Within LDA+U, a neutral F vacancy (site 3 of 4) in TlInTiF6 (Cm) (36-atom cell) is found to have a calculated widest band gap in the vicinity of the Fermi level of 2.190 eV and a calculated E_gap (HOMO-LUMO) of 0.442 eV. A (001) film of CsBH4 (about 14 Å thick (on the ordered crystal's own axes)) was studied in HISS, where its electron affinity (EA) equals 0.58 eV. Within PET-OMat-S+D3(BJ) (machine-learned potential), a neutral Ba vacancy defect in barium disilicide (No. 212) (48-atom supercell, Ba-rich conditions) is found to have a defect formation energy of 2.68 eV. The (101) face of Nb5 Rh1 Ta4 (No. 123) (film thickness 9.6 Å) was studied in HSE06, where its near-Fermi-level density of states (DOS, window half-width ≈ 0.2 eV) equals 0.677 states/eV per atom.